formula & symmetry & method & heat of formation [eV atom⁻¹] \\
\hline
NiGaP & F$\bar{4}$3m & MACE-MPA-0 (machine-learned potential) & -0.31 \\
Ba2CaAu & P4/mmm & BEEF-vdW & -0.39 \\